{"formula": "tetragonal HfO6Pb2Zr", "sg": "P4mm, No. 99", "case": "(2+2) SL", "xc": "PBEsol", "V/N [Å³ per atom]": 14.2}
{"formula": "SSeSn", "case": "free-standing 2D crystal, 180°-twisted bilayer, S-on-Se stacking", "xc": "HSE03", "remark": "doubtful", "CBM depth below vacuum [eV]": 5.00}